compound	space group	method	remark	calculated minimum vertical band gap [eV]
potassium indium bismuth hydride KInBiH	#156	r2SCAN50	doubtful	2.574